- a-InGaZnO4 (cooling rate 270 K/ps), O atom (bonded to 2 In and 1 Zn; 2.97 Å from the defect) at an O vacancy (charge +2; the missing O was bonded to 2 In and 2 Zn; nearest metals In at 2.2 Å, In at 2.4 Å, Zn at 2.7 Å, Zn at 2.9 Å and Zn at 3.1 Å): HSE06 on r²SCAN geometries (remark: such values missed their lab check; a learned potential made the glass) electric quadrupole coupling constant C_Q of the O-17 nucleus 4.39 MHz